First-principles data

HSE06-D3(BJ)//r²SCAN+rVV10 predicts that the reaction tBuCOOH → O2CtBu* + H* (by O-H scission, opening one of the surface's Si-O bonds; tBuCOOH = pivalic acid) on amorphous SiO2 surface with an OH density of 4.1 nm⁻² (supercell area of 1.45 nm²) (remark: not checked against measurements; one patch of a glass that a learned potential made; the slab has a lower form) has a reaction energy (from the separated reactants to the adsorbed products, with the surface annealed) of -0.73 eV. HSE06 predicts that the F interstitial neighboring an Al dopant on a Ga site in InGaZnO4 (P2/m) (Ga and Zn ordered in rows, charge 0, spin 1/2, about C1 symmetry, nucleus: O with 1 Ga at 1.83 Å, 1 Al at 2.07 Å and 1 Zn at 2.20 Å, with the most spin) has a principal ¹⁷O hyperfine value (smallest in size) of 65.1 MHz, a principal ¹⁷O hyperfine value (middle in size) of 65.4 MHz, a principal ¹⁷O hyperfine value (largest in size) of -268 MHz and a core-polarization part of the isotropic ¹⁷O hyperfine coupling of 95.4 MHz. rev-vdW-DF2 on r²SCAN+rVV10 geometries predicts that single Sc atom on freestanding pristine monolayer PtSe2 in the 1T phase (remark: not checked against measurements; may not be converged) has a barrier to pass through the sheet from its deepest site of 1.56 eV. PBE0-D3(BJ) gives the gas-phase reaction SnCl3(OEt) → SnCl3 + OEt (remark: not checked against measurements) a bond dissociation enthalpy at 298 K of 279.5 kJ/mol and a reaction entropy at 298 K and 1 bar of 185 J/(mol K). r2SCAN gives a Zn atom (bonded to 4 O; 2.03 Å from the defect) at an O vacancy (charge +2; the missing O was bonded to 2 In, 1 Ga and 1 Zn; nearest metals In at 1.9 Å, Zn at 2.0 Å, Ga at 2.4 Å, In at 2.6 Å and Zn at 3.2 Å) in amorphous In-Ga-Zn-O (In:Ga:Zn = 1:1:4) (remark: not checked against measurements; a learned potential made the glass; without the cell's charged background, about 0.2 eV higher per unit of positive charge; with the core hole its sign may differ) an initial-state Zn 1s binding-energy shift (relative to its element's mean in the defect-free film) of 0.59 eV and an initial-state Zn 1s binding-energy shift (relative to the same atom without the defect) of 0.11 eV. rev-vdW-DF2 gives a single Si adatom on clean NiSi(010) (Pnma setting with b as the shortest axis) (remark: not checked against measurements; the thin slab distorts; the surface is metastable, as it has a lower form) an adsorption energy from the free atom (negative if bound) of -5.141 eV. harmonic transition-state theory on r²SCAN+rVV10//rev-vdW-DF2 gives the decomposition of surface-bound CHNH2 to surface-bound NH2 and CH on aluminum-terminated Al3Ti(110) (remark: the same calculation in rev-vdW-DF2 missed its lab check on barriers) a log10 of the forward rate constant in s⁻¹ (200 °C) of 7.8, a log10 of the forward rate constant in s⁻¹ (300 °C) of 8.8, a log10 of the forward rate constant in s⁻¹ (400 °C) of 9.6 and a log10 of the backward rate constant in s⁻¹ (300 °C, per site at unit coverages) of -3.8. ωB97M-V//ωB97X-D3(BJ) gives the reaction HfF3(g) → HfF2(g) + F(g) (remark: not checked against measurements; the spin-orbit correction may lower a closed shell slightly too much) a bond dissociation energy at 0 K of 6.57 eV. PBEsol predicts that the band of the Si-H stretch of SiH bonded to Cl and two Si (one mode per cell) at the reacting site before the step Cl* + H* → HCl(g) (with one atom from each of two neighbouring top atoms that aren't dimerised (SiH-Cl and GeH-H); each site atom also has an outer H) on otherwise H-terminated Si(001)-2×1 (simulation cell of 2.4 nm²) (remark: not checked against measurements) has an infrared intensity (per cell, field normal to the surface) of 0.0 km/mol. HSE06 on r²SCAN geometries predicts that a Ga atom (bonded to 4 O; 2.40 Å from the defect) at interstitial H (charge -1; as H on metal; nearest metals Zn at 1.6 Å, Ga at 2.4 Å, Zn at 2.8 Å, Zn at 2.9 Å and Zn at 3.0 Å) in amorphous In-Ga-Zn-O (In:Ga:Zn = 1:3:6) (remark: such values missed their lab check; a learned potential made the glass; usually not the lowest form at this charge; the sign means little, as η is near 1) has a quadrupole coupling C_Q of ⁷¹Ga of -18.7 MHz. PBE0-D3(BJ)//ωB97X-D3(BJ) predicts that the reaction TaOF(g) + e⁻ → TaO⁺(g) + F⁻(g) + e⁻ (remark: not checked against measurements) has a thermochemical threshold energy at 0 K of 10.52 eV. CCSD(T)//ωB97X-D3(BJ) predicts that gaseous GeF2I2 (name: difluorodiiodogermane) (remark: not checked against measurements) has an adiabatic ionization energy of 10.08 eV and an adiabatic electron affinity of 2.26 eV. transition-state theory with Eckart tunneling on CCSD(T)//ωB97X-D3(BJ) gives the gas-phase oxidative addition RhCl(CO) + SiH2Cl2 → Rh(SiH2Cl)Cl2(CO) (remark: the same calculation in ωB97M-V missed its lab check on rates; a lower saddle may exist; needs a change of spin, so may be far slower; overstated, as the saddle lies below the reactants; may be far slower at low pressure; its basis overbinds saddles with such heavy atoms, so the barrier is probably too low) a log10 of the rate constant in cm³ molecule⁻¹ s⁻¹ (100 °C, singlet path, high-pressure limit) of -9.6, a log10 of the rate constant in cm³ molecule⁻¹ s⁻¹ (200 °C, singlet path, high-pressure limit) of -10.1, a log10 of the rate constant in cm³ molecule⁻¹ s⁻¹ (300 °C, singlet path, high-pressure limit) of -10.8 and a log10 of the rate constant in cm³ molecule⁻¹ s⁻¹ (400 °C, singlet path, high-pressure limit) of -11.3. r2SCAN predicts that an O atom (bonded to 3 In and 1 Ga; 2.73 Å from the defect) at an O vacancy (charge 0; the missing O was bonded to 1 In and 2 Ga; nearest metals Ga at 1.4 Å, Ga at 1.6 Å, In at 2.6 Å, In at 3.8 Å and In at 3.9 Å) in amorphous oxide of In and Ga in the atomic ratio 1:1 (remark: not checked against measurements; a learned potential made the glass; with the core hole its sign may differ) has an initial-state O 1s binding-energy shift (relative to its element's mean in the defect-free film) of 0.17 eV and an initial-state O 1s binding-energy shift (relative to the same atom without the defect) of 0.16 eV. binary-encounter-Bethe (BEB) theory on Hartree-Fock orbitals with an ωB97M-V threshold gives gaseous MoO2Cl2(NHMe2) (name: dichloro(dimethylamine)dioxomolybdenum) (remark: not checked against measurements; Hartree-Fock's electronic state may differ from DFT's) a total electron-impact ionization cross section at 100 eV of 19.1 Å², a total electron-impact ionization cross section at 200 eV of 15.6 Å², a total electron-impact ionization cross section at 500 eV of 9.41 Å² and a total electron-impact ionization cross section at 1000 eV of 5.76 Å². ωB97M-V//ωB97X-D3(BJ) gives gaseous IrH2F2⁺ (rearranged, cation of: difluorodihydridoiridium) a ground-state spin multiplicity of 3.